{"formula": "barium bismuth hydride (Ba2BiH)", "sg": "Pnma, no. 62", "xc": "r²SCAN+rVV10", "atomic volume [A^3/atom]": 31.5}
{"formula": "rubidium copper antimonide (Rb2CuSb)", "sg": "Cmcm, no. 63", "case": "temperature: 300, doping: 18", "xc": "r²SCAN with spin-orbit coupling", "electron conductivity effective mass at n = 10¹⁸ cm⁻³ and 300 K [m_0]": 0.50, "peak thermoelectric power factor (PF) for electrons at 300 K with a constant relaxation time of 10 fs [μW/(cm K²)]": 3.7, "peak thermoelectric power factor (PF) for electrons along the most favorable axis at 300 K with a constant relaxation time of 10 fs [μW/(cm K²)]": 5.5, "hole conductivity effective mass at p = 10¹⁸ cm⁻³ and 300 K [m_0]": 3.23, "power factor S²σ at optimal hole doping at 300 K for a relaxation time of 10 fs [μW/(cm K²)]": 11.1, "(S²σ)_max for hole doping along the highest-PF axis (CRTA, τ = 10 fs, T = 300 K) [μW/(cm K²)]": 24.2}
{"formula": "sodium tantalum selenide (NaTaSe2)", "sg": "P-6m2, no. 187", "xc": "DFT-r2SCAN", "ΔEf [eV/atom]": -1.08}
{"formula": "Cr3OsO8", "sg": "Pmmm", "xc": "DFT-r2SCAN", "net magnetic moment μ [Bohr magnetons per atom]": 0.62}
{"formula": "CGa2NTa6", "sg": "Fm-3m, no. 225", "xc": "DFT-r2SCAN", "atomic volume [A^3/atom]": 15.2}
{"formula": "AlMgO5P", "sg": "P2_1/c, no. 14", "xc": "DFT-r2SCAN", "D_calc [g/cc]": 2.72, "energy relative to competing phases [meV/atom]": -1, "cohesion energy [eV/atom]": 5.81, "experiment": "AlMgO5P (α, monoclinic): density = 2.71 g/cm³ (calculated from X-ray cell)"}
{"formula": "V5F18", "sg": "P-31m", "xc": "r²SCAN+U", "ΔEf [eV/atom]": -3.04}
{"formula": "CuNa2S4Sb", "sg": "I-42m, no. 121", "xc": "DFT-r2SCAN", "net magnetic moment μ [Bohr magnetons per atom]": 0.00}